Within vdW-DF-C09, MgSe [P4/nmm] (remark: doubtful: it relaxed to a cell whose proportions differ from the given one's by over 8%) is found to have a calculated minimum direct band gap of 1.814 eV. When MgSe (zinc blende, F-43m) is measured, the band gap is 4.05 eV (300 K).

hexagonal LaPt [No. 194] was studied in r2SCAN, where its E_f equals -1.23 eV per atom. Experiment gives LaPt (Cmcm) a formation enthalpy of -199 kJ/mol (298 K, high temperature calorimetry).